Calculated properties

Calculations on Fe₅Pd₆Pt (Immm, No. 71) with r²SCAN yield an electrons per atom (filled shells, Fe 3d) of 6.5, a band centre from the Fermi level (filled shells, Fe 3d) of -3.43 eV, an electrons per atom (filled shells, Pd 4d) of 9.3, a band centre from the Fermi level (filled shells, Pd 4d) of -3.43 eV, an electrons per atom (filled shells, Pt 5d) of 9.1 and a band centre from the Fermi level (filled shells, Pt 5d) of -3.34 eV.